crystal & symmetry & system & method & remark & E_surf [J/m2] \\
\hline
Zr2O & P-3m1 & (11-20) surface, 4.9 Å film & MS-PBEl & doubtful: it includes the strain energy of another functional's geometry & 1.71 \\
SnBaS3 & Pnma & (001) face, 21.8 Å thin film & DFT (PBEsol) & - & 0.59 \\
CsClF2 & Pnnm & (010) face, 7.6 Å thin film & DFT (PBEsol) & - & 0.08 \\
Al12Si & Im-3 & (001) face, 7.6 Å thin film & DFT-LDA & doubtful: it includes the strain energy of another functional's geometry & 0.99 \\